When the reaction O-[C6H11]* + HfCl4 → O-HfCl3* + [C6H11]Cl at a full inhibitor layer of 3-hexyne (bound by hexyne + H* → C6H11*; 3.1 per nm²), less one molecule per cell, on TiN(111), with a full layer of O in the places of the next N, and H on one O in three (1.62 nm² cell) is calculated with optB88-vdW//r2SCAN+rVV10 (remark: not checked against measurements; from a constrained structure, not a true saddle), the transition-state energy (relative to the separated reactants) is 3.12 eV and the activation barrier (from the adsorbed state) is 3.81 eV.